Calculated properties

## titanium telluride (Ti3Te) (#221)
PBEsol results
computed bandgap energy: 0.00 eV

## intermetallic Fe2Ga3 (#164), (0001) slab, 9.8 Å thick film
HSE06 results
work function Φ: 4.72 eV